Simulation summary

At the DFT-PBEsol level, orthorhombic Hf3N8Nb5 (No. 42) (under biaxial strain of +1.5% in the (001) plane) (remark: doubtful: the average over energy may be far from the value at the Fermi level itself, and can even change the other way) shows a DOS near EF (about ±0.4 eV) of 0.335 states/eV per atom.
At the DFT (LDA) level, orthorhombic Al3C3Mo4Sc2 (No. 63) (under biaxial strain of +0.8% in the (001) plane) shows a DOS near EF (about ±0.4 eV) of 0.579 states/eV per atom.